Calculated properties

Ga2O8PTa in Cmmm, No. 65, at 6 GPa / r2SCAN meta-GGA / a-axis lattice constant: 6.187 angstrom / lattice constant b: 6.313 angstrom / c-axis lattice parameter: 5.812 angstrom / density ρ: 7.013 g/cm^3 / average nearest-neighbour interatomic distance: 1.804 angstrom / avg. NN distance at the P site (6 neighbors): 1.719 angstrom
InGeTe3 in P-31m, +0.5% biaxial strain in the (0001) plane / r²SCAN+rVV10 / a-axis lattice constant: 7.187 angstrom / c-axis lattice parameter: 7.194 angstrom / density ρ: 5.885 g/cm^3 / average nearest-neighbour interatomic distance: 2.636 angstrom / shortest Te–neighbor distance in the first coordination shell: 2.583 angstrom / largest Te–ligand distance in the first coordination shell: 2.583 angstrom
GeO8Pb5 in P-1, No. 2, -2% biaxial strain in the (001) plane / r²SCAN+rVV10 / a-axis lattice constant: 5.125 angstrom / lattice constant b: 5.349 angstrom / c-axis lattice parameter: 8.185 angstrom / density ρ: 9.401 g/cm^3 / average nearest-neighbour interatomic distance: 2.037 angstrom / shortest Pb–neighbor distance in the first coordination shell: 2.141 angstrom
CoCrMn14 in P4/mmm, No. 123, at 12 GPa / r2SCAN meta-GGA / a-axis lattice constant: 4.864 angstrom / c-axis lattice parameter: 6.833 angstrom / density ρ: 9.039 g/cm^3 / average nearest-neighbour interatomic distance: 2.416 angstrom / shortest Cr–neighbor distance in the first coordination shell: 2.432 angstrom / largest Cr–ligand distance in the first coordination shell: 2.440 angstrom
Co5Hf4Zr in P4/mmm, No. 123 / r2SCAN meta-GGA / a-axis lattice constant: 3.169 angstrom / c-axis lattice parameter: 15.88 angstrom / density ρ: 11.46 g/cm^3 / average nearest-neighbour interatomic distance: 2.738 angstrom
SrZnO2 in R-3m, +1% biaxial strain in the (10-10) plane / HSE06 hybrid DFT / a-axis lattice constant: 3.809 angstrom / c-axis lattice parameter: 18.20 angstrom / density ρ: 3.992 g/cm^3 / average nearest-neighbour interatomic distance: 1.955 angstrom / shortest O–neighbor distance in the first coordination shell: 1.759 angstrom / largest O–ligand distance in the first coordination shell: 1.759 angstrom
Cu in I4/mmm, No. 139 / GGA-PBEsol / a-axis lattice constant: 2.890 angstrom / c-axis lattice parameter: 2.741 angstrom / density ρ: 9.218 g/cm^3 / average nearest-neighbour interatomic distance: 2.461 angstrom [experiment: Cu (Fm-3m): density = 8900 kg/m³ (300 K)]
RhTa3 in Cmcm, No. 63 / GGA-PBEsol / a-axis lattice constant: 6.432 angstrom / lattice constant b: 9.055 angstrom / c-axis lattice parameter: 4.524 angstrom / density ρ: 16.28 g/cm^3 / average nearest-neighbour interatomic distance: 2.752 angstrom
C4NNb5 in R-3m, No. 166, at 2.5 GPa / r2SCAN meta-GGA / a-axis lattice constant: 3.151 angstrom / c-axis lattice parameter: 38.65 angstrom / density ρ: 7.894 g/cm^3 / average nearest-neighbour interatomic distance: 2.216 angstrom / shortest C–neighbor distance in the first coordination shell: 2.190 angstrom / largest C–ligand distance in the first coordination shell: 2.245 angstrom
BaF6Mo in R-3, No. 148 / GGA-PBEsol / a-axis lattice constant: 6.364 angstrom / c-axis lattice parameter: 15.63 angstrom / density ρ: 3.154 g/cm^3 / average nearest-neighbour interatomic distance: 2.032 angstrom
FeHf4Zn3 in P4/mmm, No. 123, spins alternating (001) planes / GGA-PBEsol / a-axis lattice constant: 3.195 angstrom / c-axis lattice parameter: 13.08 angstrom / density ρ: 12.01 g/cm^3 / average nearest-neighbour interatomic distance: 2.770 angstrom
2H-NbSe2, +1% uniaxial strain along [11-20] / r²SCAN+D3(BJ) / a-axis lattice constant: 3.459 angstrom / c-axis lattice parameter: 12.88 angstrom / density ρ: 6.200 g/cm^3 / average nearest-neighbour interatomic distance: 2.595 angstrom / shortest Se–neighbor distance in the first coordination shell: 2.595 angstrom / largest Se–ligand distance in the first coordination shell: 2.603 angstrom [experiment: unstrained NbSe2 (P63/mmc): a = 3.44 Å; unstrained NbSe2 (hexagonal, P63/mmc): density = 6.3 g/cm³ (298 K)]
NiRuSc2 in P4/mmm, No. 123 / r2SCAN meta-GGA / a-axis lattice constant: 3.199 angstrom / c-axis lattice parameter: 6.231 angstrom / density ρ: 6.502 g/cm^3 / average nearest-neighbour interatomic distance: 2.745 angstrom
Ga2Ge2Te5 in P-3m1, No. 164, +0.5% biaxial strain in the (0001) plane / r²SCAN+rVV10 / a-axis lattice constant: 4.104 angstrom / c-axis lattice parameter: 16.67 angstrom / density ρ: 6.300 g/cm^3 / average nearest-neighbour interatomic distance: 2.820 angstrom / shortest Ge–neighbor distance in the first coordination shell: 2.887 angstrom / largest Ge–ligand distance in the first coordination shell: 2.951 angstrom
SrNb2O6 in P-31m / HSE06 hybrid DFT / a-axis lattice constant: 5.291 angstrom / c-axis lattice parameter: 5.337 angstrom / density ρ: 4.740 g/cm^3 / average nearest-neighbour interatomic distance: 2.042 angstrom / shortest Nb–neighbor distance in the first coordination shell: 1.976 angstrom / largest Nb–ligand distance in the first coordination shell: 1.976 angstrom [experiment: SrNb2O6 (monoclinic, P21/c): density = 5.11 g/cm³ (298 K)]
Cu2GeS3 in Imm2, No. 44, +4.5% biaxial strain in the (100) plane / r2SCAN meta-GGA / a-axis lattice constant: 3.616 angstrom / lattice constant b: 11.60 angstrom / c-axis lattice parameter: 5.515 angstrom / density ρ: 4.248 g/cm^3 / average nearest-neighbour interatomic distance: 2.291 angstrom / shortest Ge–neighbor distance in the first coordination shell: 2.247 angstrom [experiment: unstrained Cu2GeS3 (α, tetragonal): density = 4.46 g/cm³ (experimental)]